tetragonal PbZn<sub>4</sub>Se<sub>5</sub> (No. 139) was studied in DFT (PBE), where its E<sub>form</sub> equals -0.4 eV per atom.

Within DFT (PBE), rhombohedral Si<sub>7</sub>C<sub>3</sub> (No. 160) (+1.5% biaxial strain in the (0001) plane) is found to have a cell volume per atom of 14 Å³ per atom.

Within GFN1-xTB (tight binding), Pb4SSeTe2 (Pmm2) (-1.6% biaxial strain in the (001) plane) is found to have a strain energy of 6.341 meV per atom and a mean in-plane normal stress in the tension-positive convention of -2.302 GPa.

Within rev-vdW-DF2, hexagonal MoTaTe<sub>4</sub> (No. 187) is found to have a cell volume per atom of 26 Å³ per atom.

Within PBE+D3(BJ), trigonal Te (P3121) (+1.6% biaxial strain in the (0001) plane) is found to have a strain energy of 1.929 meV per atom and a mean in-plane normal stress in the tension-positive convention of 0.602 GPa.

AlB3As4 (Imm2) was studied in GFN1-xTB (tight binding) (remark: doubtful: it relaxed to a cell whose proportions differ from the given one's by over 8%), where its cell volume per atom equals 17 Å³ per atom.

tetragonal Pb<sub>3</sub>ZrTi<sub>2</sub>O<sub>9</sub> (No. 123) was studied in DFT (PBEsol), where its lattice constant a equals 4.013 angstrom, its unit-cell edge length c equals 11.91 angstrom, its crystallographic density D<sub>x</sub> equals 8.246 g/cm³ and its average nearest-neighbour interatomic distance equals 2.125 angstrom.

Within DFT-LDA, fluorite calcium difluoride (+0.5% biaxial strain in the (111) plane) is found to have a lattice constant a of 5.335 angstrom, a crystallographic density D<sub>x</sub> of 3.415 g/cm³, an average nearest-neighbour interatomic distance of 2.300 angstrom, a distance from calcium to the closest atom in its first coordination shell of 2.300 angstrom, a distance from calcium to the furthest atom in its first coordination sphere of 2.314 angstrom and a perpendicular strain ε<sub>⊥</sub> along the (111) normal of -0.478 %. As measured, unstrained CaF2 (Fm-3m) has a density of 3.18 g/cm³ (natural). As measured, unstrained CaF2 (fluorite, Fm-3m) has a = 5.463 Å.

Within DFT (PBE), Sr2CaCl6 (I4/mmm) is found to have a computed direct gap E<sub>g</sub>,dir of 4.463 eV.

Within DFT (PBEsol), orthorhombic ordered W<sub>0.5</sub>Mo<sub>0.5</sub>N (No. 26) (-2.4% biaxial strain in the (010) plane, other dimensions held) is found to have an average nearest-neighbour interatomic distance of 2.115 angstrom, a distance from tungsten to the closest atom in its first coordination shell of 2.111 angstrom and a distance from tungsten to the furthest atom in its first coordination sphere of 2.142 angstrom.

Within HSE06@PBE, In3GaO6 (R3) (+2.4% shear strain between [0001] and [11-20]) is found to have a computed band gap E<sub>g</sub> of 2.6 eV.

Pb2SnTiO6 (R3m) (+1.6% uniaxial strain along [0001], other dimensions held) was studied in DFT-LDA, where its hole effective mass (harmonic mean over directions) equals 0.979 m_0.

AgGaSSe (Pc) (P1 order with 50% unlike pairs) was studied in PET-OMAD-S (machine-learned potential), where its bulk modulus K equals 60 GPa.

cubic cesium silicofluoride (No. 225) was studied in PBE0@PBE, where its computed band gap E<sub>g</sub> equals 10.2 eV.

monoclinic beryllium mercury zinc telluride BeHgZn2Te4 (No. 6) (+4.5% biaxial strain in the (001) plane) was studied in DFT (PBEsol), where its distance from mercury to the furthest atom in its first coordination sphere equals 2.830 angstrom and its perpendicular strain ε<sub>⊥</sub> along the (001) normal equals -3.269 %.

Within PBE+D3(BJ), a freestanding sheet of BiScS<sub>3</sub> is found to have an electron affinity (EA) of 4.4 eV.